{"compound": "F dopant on the O site at the 180° (010) domain wall in orthorhombic Pca2_1 HfO2", "system": "defect of charge +1 at the 3-coordinated O site (0.25, 0.75, 0.25) in paraelectric parent coordinates, one per 53 Å² of wall, tetragonal pattern unreversed, polar layers unshifted", "method": "r2SCAN+rVV10", "shortest F bond length at the most stable site at the domain wall [Å]": 2.14, "F Bader charge at the energetically favoured wall site [e]": -0.82, "shortest bond length of F in the energetically favored domain [Å]": 2.14, "AIM charge of F (Bader partitioning) in the domain of lowest energy [e]": -0.82}